Crystal  Case  Method  Remark  Result
(110) surface of germanium with every outermost atom terminated by a single hydrogen atom  etch step (*Ge)Ge(OH)3 + H2O(g) + NH3(g) → *GeH + Ge(OH)4(g) + NH3(g) (H2O breaking the last Ge-Ge back bond, with NH3 as the proton's relay; once the site has reacted with 2 H2O), supercell cross-section 1.36 nm²  rev-vdW-DF2//r2SCAN+rVV10  not checked against measurements  co-adsorption energy of both molecules before reaction (negative if bound) -0.98 eV
SiO$_2$(101) surface (α-cristobalite) bearing 4.9 OH/nm² as single silanols  reaction O-V(NMe2)3* + H2O + H2O → O-V(NMe2)2(OH)* + HNMe2 + H2O (co-reactant's ligand exchange; following O-H* + V(NMe2)4 → O-V(NMe2)3* + HNMe2; the grafted V is bonded to one O of the surface), periodic surface cell, 1.63 nm²  ωB97M-V//r2SCAN+rVV10  not checked against measurements; the reference surface isn't in its lowest form; the reference surface relaxed to a lower form  co-adsorption energy of both molecules before reaction (negative if bound) -0.53 eV; reaction energy (from the separated reactants to the separated products) -0.11 eV; reaction energy (from the separated reactants to the separated products, at the best site found) -0.39 eV; reaction energy (from the separated reactants to the adsorbed products, before desorption) -1.14 eV; desorption energy of both gaseous products 1.03 eV